* Au2PdGe4 (P2/m): DFT (r2SCAN) hyperbolic window width 0.00 eV, average interband ε₂ between 800 and 2500 nm 44
* C30H26F8S2 (P-1): r2SCAN+rVV10 shifted to the HSE06 gap direct-transition absorption onset at α = 1 × 10⁴ cm⁻¹ 3.16 eV, computed offset of the absorption onset above the band gap 0.35 eV, direct-transition absorption onset at α = 10 × 10⁴ cm⁻¹ 3.18 eV, optical absorption coefficient for vertical transitions at a wavelength of 589 nm 0.00 per μm, ideal solar cell efficiency for a 0.5 μm thick absorber with direct absorption only 2.1 %